{"compound": "Cl1 Co1 Te1", "space_group": "C2/m, monoclinic", "method": "MS-B86bl", "direction-averaged hole mass mh (harmonic mean) [m_0]": 1.761}
{"compound": "Mn3Ge", "space_group": "Pm-3m", "method": "GGA-PBEsol", "a [Å]": 3.593, "calculated density [g/cm³]": 8.497, "average nearest-neighbor distance ⟨dNN⟩ [Å]": 2.541}
{"compound": "Zn2CdHg2Se2Te3", "space_group": "P1", "system": "P1 order with 54% unlike pairs", "method": "GGA-PBEsol", "calculated density [g/cm³]": 6.724, "average nearest-neighbor distance ⟨dNN⟩ [Å]": 2.587, "a [Å]": 7.532, "unit-cell parameter b [Å]": 8.748, "c [Å]": 9.736}
{"compound": "Ga1 Mg1 Zn2", "space_group": "Pmma, orthorhombic", "system": "+1% uniaxial strain along [001]", "method": "HSE", "theoretical energy band gap [eV]": 0.00}